When gaseous TaPhF4 (name: tetrafluoro(phenyl)tantalum) is calculated with binary-encounter-Bethe (BEB) theory on G0W0 levels//ωB97X-D3(BJ) (remark: not checked against measurements), the ionization rate constant Kiz for Maxwellian electrons at Te = 2 eV is 3.8e-16 m³/s, the ionization rate constant Kiz for Maxwellian electrons at Te = 3 eV is 3.2e-15 m³/s, the ionization rate constant Kiz for Maxwellian electrons at Te = 5 eV is 2.3e-14 m³/s and the ionization rate constant Kiz for Maxwellian electrons at Te = 10 eV is 1.3e-13 m³/s.